First-principles data

[rVV10] NiZnSrSi₂N (F222, no. 22) (remark: doubtful: it includes the strain energy of another functional's geometry): ΔE_mix vs. I4/mmm SrNi₂Si₂N and I4/mmm SrZn₂Si₂N = 23.2 meV/atom